4H-SiC [P63mc], Mn-on-Si substitution (Mn_{Si}), 4H polytype, quasi-cubic (k) Si site, charge +1, 2 unpaired electrons by hybrid DFT (HSE06) (remark: from a small supercell, whose images affect the defect strongly) -> on-site force constant of Mn (softest direction) 19.3 eV/Å², on-site force constant of Mn (intermediate direction) 21.5 eV/Å², on-site force constant of Mn (stiffest direction) 21.5 eV/Å²